First-principles data

| formula | system | theory | remark | ¹⁷O C_Q [MHz] |
|---|---|---|---|---|
| a-InGaZnO4 (cooling rate 270 K/ps) | O atom (bonded to 1 In, 1 Ga and 1 Zn; 3.63 Å from the defect) at interstitial H (charge -1; as a hydroxyl; nearest metals Zn at 2.5 Å, Ga at 2.8 Å, In at 2.9 Å, Zn at 3.0 Å and Ga at 3.1 Å) | HSE06 on r2SCAN geometries | such values missed their lab check; a learned potential made the glass; metals trap two of the electrons, and in HSE06 such forms are almost never as stable as charge +1; includes a lasting rearrangement of the glass | 5.08 |